First-principles data

At the PBEsol ΔSCF on r2SCAN+rVV10 geometries level, a Cl atom (bonded to Al; one of 3 alike) of intact adsorbed AlCl3 on (101)-oriented α-cristobalite SiO2 with surface concentrations of 2.4 × 10¹⁴ OSi(CH3)3/cm² and 2.4 × 10¹⁴ OH/cm² (coverage 0.61 per nm²) (remark: its lab check passed, but had no case like this; one of several forms of this termination) shows a Cl 2p3/2 core-level binding energy (CLBE, from the surface's pre-adsorption vacuum level, aligned to one measured peak) of 204.14 eV.

At the HSE06 ΔSCF on r2SCAN geometries level, a Zn atom (with a share of the trapped electrons; neighbours O at 1.94, 2.00 and 2.36 Å; nearest metal Ga at 2.42 Å; 1.54 Å from the defect) at an O vacancy (charge 0; the missing O was bonded to 1 Ga and 3 Zn; nearest metals Ga at 1.5 Å, Zn at 1.5 Å, Zn at 2.6 Å, Zn at 2.7 Å and Ga at 3.6 Å) in amorphous InGaZnO4 (a-InGaZnO4) (remark: not checked against measurements; a learned potential made the glass) shows a Zn 2p chemical shift in binding energy, referenced to the average of all Zn sites in the defect-free film of 0.43 eV.

At the transition-state theory on rev-vdW-DF2//r2SCAN+rVV10 level, the reaction [C8H10N]* + Hf(NMe2)4 → NMe2* + [C8H10N]Hf(NMe2)3* (Hf(NMe2)4 = tetrakis(dimethylamido)hafnium) at a full inhibitor layer of N,N-dimethylaniline (bound by PhNMe2 → C8H10N* + ½ H2; 1.9 per nm²) on bare Ru(0001) (1.57 nm² cell, gas at 10 Pa) (remark: not checked against measurements; a structure isn't fully relaxed; from a constrained structure, not a true saddle; the final products' energy is unknown; with estimated vibrations) shows a log10 of the net rate per site in s⁻¹ at 150 °C, ignoring competing reactions of -47.3, a log10 of the net rate per site in s⁻¹ at 250 °C, ignoring competing reactions of -39.5 and a log10 of the net rate per site in s⁻¹ at 350 °C, ignoring competing reactions of -34.2.

At the DFT (PBEsol) level, HfO2 in the monoclinic P21/c phase (clamped to the polar phase's (111) plane at 0% biaxial strain, in its own lowest orientation) (remark: not checked against measurements; the monoclinic phase is strongly distorted) shows a shortest edge length of the pseudo-cubic unit cell of 5.052 Å, a length of the middle pseudocubic axis of 5.159 Å and a length of the longest pseudocubic cell edge of 5.387 Å.

According to r2SCAN meta-GGA, a surface Si vacancy on Si-terminated PdSi(100) (MnP structure) (ideal cut) (remark: not checked against measurements; another, rearranged cut of this plane is lower; this ideal face wouldn't be stable in equilibrium) has a hTST prefactor for jumps in the [010] direction of 1.1 THz and a size of the imaginary frequency along the reaction coordinate at the transition state, migration along [010] of 1.1 THz.

At the HSE06 hybrid DFT level, the Ge_Si–Cr_i complex in diamond cubic Si (charge +1, spin 5/2, about C2v symmetry, nucleus: Si with 4 Si at 2.33 to 2.35 Å, 4.82 Å from the atom with the most spin, mean of 2 alike) (remark: the isotropic part lacks core polarization) shows a ²⁹Si A-tensor principal component of least magnitude of -3.39 MHz, a median-magnitude eigenvalue of A(²⁹Si) of -3.40 MHz and a largest-magnitude principal component of A(²⁹Si) of -4.13 MHz.